formula  symmetry  case  theory  remark  result
cubic trinickel silicide  Pm3̄m, #221  Ca diffusing by the vacancy mechanism, on Ni's site, paired with a vacancy of Ni, rich limits set by the pure elements or spontaneous vacancies, ignoring other compounds  PBEsol on r2SCAN geometries  the same calculation in r2SCAN missed its lab check; diffusion in real samples may be far faster  activation energy of diffusion with equilibrium vacancies (Ni-rich) 2.36 eV; activation energy of diffusion with equilibrium vacancies (Si-rich) 1.66 eV
orthorhombic molybdenum mononitride  Pnma, #62  Os diffusing by the vacancy mechanism, on Mo's site, paired with a vacancy of Mo, axes b < c < a, rich limits set by the pure elements or spontaneous vacancies, ignoring other compounds  optB86b-vdW on r2SCAN geometries  the same calculation in r2SCAN missed its lab check; the perfect host can distort, which makes this less sure; diffusion in real samples may be far faster  activation energy of diffusion with equilibrium vacancies (Mo-rich) 3.86 eV; activation energy of diffusion with equilibrium vacancies (N-rich) 2.78 eV
cubic rhodium aluminide  Pm3̄m, #221  Ta diffusing by the vacancy mechanism, on Al's site, paired with a vacancy of Al, rich limits set by the pure elements or spontaneous vacancies, ignoring other compounds  r²SCAN  this method missed its lab check; may not be converged with the cell's size; diffusion in real samples may be far faster  activation energy of diffusion with equilibrium vacancies (Rh-rich) 3.24 eV; activation energy of diffusion with equilibrium vacancies (Al-rich) 5.02 eV
hexagonal pentatitanium trisilicide  P6₃/mcm, #193  Os diffusing by the vacancy mechanism, on Ti's site, paired with a vacancy of Ti, rich limits set by the pure elements or spontaneous vacancies, ignoring other compounds  optB86b-vdW on r2SCAN geometries  the same calculation in r2SCAN missed its lab check; diffusion in real samples may be far faster  activation energy of diffusion with equilibrium vacancies (Ti-rich) 5.77 eV; activation energy of diffusion with equilibrium vacancies (Si-rich) 4.53 eV
cubic trimolybdenum silicide  Pm3̄n, #223  Au diffusing by the vacancy mechanism, on Mo's site, paired with a vacancy of Mo, rich limits set by the pure elements or spontaneous vacancies, ignoring other compounds  r²SCAN  this method missed its lab check; an upper bound; diffusion in real samples may be far faster  activation energy of diffusion with equilibrium vacancies (Mo-rich) 3.81 eV; activation energy of diffusion with equilibrium vacancies (Si-rich) 3.37 eV
cubic zirconium monocarbide  Fm3̄m, #225  Re diffusing by the vacancy mechanism, on Zr's site, paired with a vacancy of Zr, rich limits set by the pure elements or spontaneous vacancies, ignoring other compounds  optB86b-vdW on r2SCAN geometries  the same calculation in r2SCAN missed its lab check; a lower path may be missing; diffusion in real samples may be far faster  activation energy of diffusion with equilibrium vacancies (Zr-rich) 11.64 eV; activation energy of diffusion with equilibrium vacancies (C-rich) 10.45 eV
TaC  Fm-3m  Sb migration by the vacancy mechanism, on Ta's site, paired with a vacancy of Ta, rich limits set by the pure elements or spontaneous vacancies, ignoring other compounds  optB86b-vdW on r2SCAN geometries  the same calculation in r2SCAN missed its lab check; diffusion in real samples may be far faster  activation energy of diffusion with equilibrium vacancies (Ta-rich) 8.19 eV; activation energy of diffusion with equilibrium vacancies (C-rich) 7.59 eV
cubic hafnium monocarbide  Fm3̄m, #225  Li diffusing by the vacancy mechanism, on Hf's site, paired with a vacancy of Hf, rich limits set by the pure elements or spontaneous vacancies, ignoring other compounds  r²SCAN  this method missed its lab check; diffusion in real samples may be far faster  activation energy of diffusion with equilibrium vacancies (Hf-rich) 10.64 eV; activation energy of diffusion with equilibrium vacancies (C-rich) 9.20 eV
VN  P-6m2  Ti migration by the vacancy mechanism, on V's site, paired with a vacancy of V, rich limits set by the pure elements or spontaneous vacancies, ignoring other compounds  optB86b-vdW on r2SCAN geometries  the same calculation in r2SCAN missed its lab check; diffusion in real samples may be far faster  activation energy of diffusion with equilibrium vacancies (V-rich) 6.96 eV; activation energy of diffusion with equilibrium vacancies (N-rich) 4.23 eV
cubic platinum dialuminide  Fm3̄m, #225  Nb diffusing by the vacancy mechanism, on Al's site, paired with a vacancy of Al, rich limits set by the pure elements or spontaneous vacancies, ignoring other compounds  r²SCAN  this method missed its lab check; diffusion in real samples may be far faster  activation energy of diffusion with equilibrium vacancies (Pt-rich) 2.13 eV; activation energy of diffusion with equilibrium vacancies (Al-rich) 3.58 eV
ZrSi2  Cmcm  Pd migration by the vacancy mechanism, on Zr's site, paired with a vacancy of Zr, axes c < a < b, rich limits set by the pure elements or spontaneous vacancies, ignoring other compounds  PBEsol on r2SCAN geometries  the same calculation in r2SCAN missed its lab check; diffusion in real samples may be far faster  activation energy of diffusion with equilibrium vacancies (Zr-rich) 7.26 eV; activation energy of diffusion with equilibrium vacancies (Si-rich) 4.98 eV
orthorhombic iridium monosilicide  Pnma, #62  Ca diffusing by the vacancy mechanism, on Si's site, paired with a vacancy of Si, axes b < a < c, rich limits set by the pure elements or spontaneous vacancies, ignoring other compounds  r²SCAN  this method missed its lab check; the whole cell distorts, so it may depend on the cell's size; may not be converged with the cell's size; an upper bound; diffusion in real samples may be far faster  activation energy of diffusion with equilibrium vacancies (Ir-rich) 2.44 eV; activation energy of diffusion with equilibrium vacancies (Si-rich) 3.90 eV
ScAl  Pm-3m  Re migration by the vacancy mechanism, on Al's site, paired with a vacancy of Al, rich limits set by the pure elements or spontaneous vacancies, ignoring other compounds  PBEsol on r2SCAN geometries  the same calculation in r2SCAN missed its lab check; diffusion in real samples may be far faster  activation energy of diffusion with equilibrium vacancies (Sc-rich) 3.50 eV; activation energy of diffusion with equilibrium vacancies (Al-rich) 4.44 eV
cubic OsAl  Pm3̄m, #221  Rh diffusing by the vacancy mechanism, on Al's site, paired with a vacancy of Al, rich limits set by the pure elements or spontaneous vacancies, ignoring other compounds  r²SCAN  this method missed its lab check; a lower, disordered structure isn't counted; an upper bound; diffusion in real samples may be far faster  activation energy of diffusion with equilibrium vacancies (Os-rich) 5.98 eV; activation energy of diffusion with equilibrium vacancies (Al-rich) 6.87 eV
cubic RuTi  Pm3̄m, #221  K diffusing by the vacancy mechanism, on Ru's site, paired with a vacancy of Ru, rich limits set by the pure elements or spontaneous vacancies, ignoring other compounds  optB86b-vdW on r2SCAN geometries  the same calculation in r2SCAN missed its lab check; diffusion in real samples may be far faster  activation energy of diffusion with equilibrium vacancies (Ru-rich) 6.10 eV; activation energy of diffusion with equilibrium vacancies (Ti-rich) 4.57 eV
trigonal tungsten semicarbide  P3̄1m, #162  Au diffusing by the vacancy mechanism, on W's site, paired with a vacancy of W, rich limits set by the pure elements or spontaneous vacancies, ignoring other compounds  PBEsol on r2SCAN geometries  the same calculation in r2SCAN missed its lab check; diffusion in real samples may be far faster  activation energy of diffusion with equilibrium vacancies (W-rich) 4.55 eV; activation energy of diffusion with equilibrium vacancies (C-rich) 4.44 eV
ZrB2  P6/mmm  Na migration by the vacancy mechanism, on Zr's site, paired with a vacancy of Zr, rich limits set by the pure elements or spontaneous vacancies, ignoring other compounds  RPBE on r2SCAN geometries  the same calculation in r2SCAN missed its lab check; may not be converged with the cell's size; a lower, disordered structure isn't counted; diffusion in real samples may be far faster  activation energy of diffusion with equilibrium vacancies (Zr-rich) 10.23 eV; activation energy of diffusion with equilibrium vacancies (B-rich) 7.25 eV
trigonal tantalum hemicarbide  P3̄m1, #164  Sb diffusing by the vacancy mechanism, on Ta's site, paired with a vacancy of Ta, rich limits set by the pure elements or spontaneous vacancies, ignoring other compounds  RPBE on r2SCAN geometries  the same calculation in r2SCAN missed its lab check; diffusion in real samples may be far faster  activation energy of diffusion with equilibrium vacancies (Ta-rich) 8.11 eV; activation energy of diffusion with equilibrium vacancies (C-rich) 7.12 eV
cubic titanium mononitride  Fm3̄m, #225  Sc diffusing by the vacancy mechanism, on Ti's site, paired with a vacancy of Ti, rich limits set by the pure elements or spontaneous vacancies, ignoring other compounds  optB86b-vdW on r2SCAN geometries  the same calculation in r2SCAN missed its lab check; diffusion in real samples may be far faster  activation energy of diffusion with equilibrium vacancies (Ti-rich) 6.37 eV; activation energy of diffusion with equilibrium vacancies (N-rich) 3.86 eV
hexagonal titanium silicocarbide  P6₃/mmc, #194  Pt diffusing by the vacancy mechanism, on Si's site, paired with a vacancy of Si  optB86b-vdW on r2SCAN geometries  the same calculation in r2SCAN missed its lab check; diffusion in real samples may be far faster  activation energy of diffusion with equilibrium vacancies (against bulk Si) 2.97 eV
hexagonal hafnium  P6₃/mmc, #194  Sb diffusing by the vacancy mechanism, on Hf's site, paired with a vacancy of Hf  RPBE on r2SCAN geometries  the same calculation in r2SCAN missed its lab check on differences between solutes  activation energy of diffusion with equilibrium vacancies 2.92 eV; activation energy of diffusion at a fixed vacancy concentration 0.68 eV
TaN  P-62m  W migration by the vacancy mechanism, on Ta's site, paired with a vacancy of Ta, rich limits set by the pure elements or spontaneous vacancies, ignoring other compounds  RPBE on r2SCAN geometries  the same calculation in r2SCAN missed its lab check; may not be converged with the cell's size; a lower path may be missing; diffusion in real samples may be far faster  activation energy of diffusion with equilibrium vacancies (Ta-rich) 5.96 eV; activation energy of diffusion with equilibrium vacancies (N-rich) 3.99 eV
cubic Mo₃Al  Pm3̄n, #223  Cd diffusing by the vacancy mechanism, on Mo's site, paired with a vacancy of Mo, rich limits set by the pure elements or spontaneous vacancies, ignoring other compounds  PBEsol on r2SCAN geometries  the same calculation in r2SCAN missed its lab check; an upper bound; diffusion in real samples may be far faster  activation energy of diffusion with equilibrium vacancies (Mo-rich) 5.74 eV; activation energy of diffusion with equilibrium vacancies (Al-rich) 5.42 eV
orthorhombic dimolybdenum carbide  Pbcn, #60  Pd diffusing by the vacancy mechanism, on Mo's site, paired with a vacancy of Mo, axes a < c < b, rich limits set by the pure elements or spontaneous vacancies, ignoring other compounds  RPBE on r2SCAN geometries  the same calculation in r2SCAN missed its lab check; diffusion in real samples may be far faster  activation energy of diffusion with equilibrium vacancies (Mo-rich) 4.82 eV; activation energy of diffusion with equilibrium vacancies (C-rich) 4.55 eV
hexagonal molybdenum phosphide  P6̄m2, #187  Ga diffusing by the vacancy mechanism, on Mo's site, paired with a vacancy of Mo, rich limits set by the pure elements or spontaneous vacancies, ignoring other compounds  optB86b-vdW on r2SCAN geometries  the same calculation in r2SCAN missed its lab check; a structure wasn't relaxed in its final electronic state; diffusion in real samples may be far faster  activation energy of diffusion with equilibrium vacancies (Mo-rich) 5.46 eV; activation energy of diffusion with equilibrium vacancies (P-rich) 4.08 eV
hexagonal hafnium diboride  P6/mmm, #191  Sn diffusing by the vacancy mechanism, on Hf's site, paired with a vacancy of Hf, rich limits set by the pure elements or spontaneous vacancies, ignoring other compounds  PBEsol on r2SCAN geometries  the same calculation in r2SCAN missed its lab check; may not be converged with the cell's size; an upper bound; diffusion in real samples may be far faster  activation energy of diffusion with equilibrium vacancies (Hf-rich) 10.33 eV; activation energy of diffusion with equilibrium vacancies (B-rich) 7.10 eV
tetragonal iridium dioxide  P4₂/mnm, #136  Zn diffusing by the vacancy mechanism, on Ir's site, paired with a vacancy of Ir, rich limits set by the pure elements or spontaneous vacancies, ignoring other compounds  optB86b-vdW on r2SCAN geometries  the same calculation in r2SCAN missed its lab check; a structure wasn't relaxed in its final electronic state; diffusion in real samples may be far faster  activation energy of diffusion with equilibrium vacancies (Ir-rich) 7.10 eV; activation energy of diffusion with equilibrium vacancies (O-rich) 4.26 eV
trigonal divanadium nitride  P3̄1m, #162  Y diffusing by the vacancy mechanism, on V's site, paired with a vacancy of V, rich limits set by the pure elements or spontaneous vacancies, ignoring other compounds  optB86b-vdW on r2SCAN geometries  the same calculation in r2SCAN missed its lab check; diffusion in real samples may be far faster  activation energy of diffusion with equilibrium vacancies (V-rich) 4.98 eV; activation energy of diffusion with equilibrium vacancies (N-rich) 3.34 eV
Re  P63/mmc  Pd migration by the vacancy mechanism, on Re's site, paired with a vacancy of Re  PBEsol on r2SCAN geometries  the same calculation in r2SCAN missed its lab check on differences between solutes  activation energy of diffusion with equilibrium vacancies 5.35 eV; activation energy of diffusion at a fixed vacancy concentration 1.86 eV
TiAl3  I4/mmm  Y migration by the vacancy mechanism, on Al's site, paired with a vacancy of Al, rich limits set by the pure elements or spontaneous vacancies, ignoring other compounds  optB86b-vdW on r2SCAN geometries  the same calculation in r2SCAN missed its lab check; diffusion in real samples may be far faster  activation energy of diffusion with equilibrium vacancies (Ti-rich) 2.82 eV; activation energy of diffusion with equilibrium vacancies (Al-rich) 3.36 eV
tetragonal copper dialuminide  I4/mcm, #140  vanadium diffusing by the vacancy mechanism, on Al's site, paired with a vacancy of Al, rich limits set by the pure elements or spontaneous vacancies, ignoring other compounds  RPBE on r2SCAN geometries  the same calculation in r2SCAN missed its lab check; an upper bound; diffusion in real samples may be far faster  activation energy of diffusion with equilibrium vacancies (Cu-rich) 1.70 eV; activation energy of diffusion with equilibrium vacancies (Al-rich) 1.93 eV
RuSi  Pm-3m  Pt migration by the vacancy mechanism, on Ru's site, paired with a vacancy of Ru, rich limits set by the pure elements or spontaneous vacancies, ignoring other compounds  PBEsol on r2SCAN geometries  the same calculation in r2SCAN missed its lab check; may not be converged with the cell's size; an upper bound; diffusion in real samples may be far faster  activation energy of diffusion with equilibrium vacancies (Ru-rich) 5.15 eV; activation energy of diffusion with equilibrium vacancies (Si-rich) 4.23 eV